Y2Sb (I4/mmm) by GGA-PBEsol -> mean density of states in a window of roughly ±0.2 eV centred on EF 1.116 states/eV per atom, GH 40.27 GPa, VRH Young's modulus 100.9 GPa, elastic constant C11 104.5 GPa, elastic constant C12 48.66 GPa, elastic constant C13 41.16 GPa
YSc5Rh3Pd3 (Imm2) by GGA-PBEsol -> bulk modulus 131 GPa
Pb4CdSe2Te3 (Cm), I substituting for Se (next to 3 Cd and 3 Pb), 1 in 6 by GGA-PBEsol -> a-axis length 7.663 angstrom, unit-cell edge length b 4.434 angstrom, unit cell dimension c 18.18 angstrom, ⟨d⟩ from the doped site to its 6 NNs 3.258 angstrom, relative variation of the volume per atom 1.992 %
ScHfAg (Pnma), (001) surface, 12.0 Å film by HSE03 -> computed band gap 0.0 eV
delafossite AgAlO2 (R-3m), Zn on the Al site, 1 in 7 by r²SCAN -> substitutional energy 5.6 eV
MgCo (Fd-3m), Cu on the Co site (site 1 of 2), 1 in 12 by PBEsol+DMFT -> maximum PM-phase persistent d-shell moment 0.518 Bohr magnetons, largest instantaneous d-shell moment m_inst 1.466 Bohr magnetons
BaPtZn3 (I4mm) by HSE -> mean density of states in a window of roughly ±0.4 eV centred on EF 0.435 states/eV per atom
SmZn2Al2 (I4/mmm) by r²SCAN (remark: not the ground state) -> mean density of states in a window of roughly ±0.2 eV centred on EF 0.892 states/eV per atom, spin polarisation in the vicinity of the Fermi level 65.01 %, maximum atom-resolved spin moment 5.312 Bohr magnetons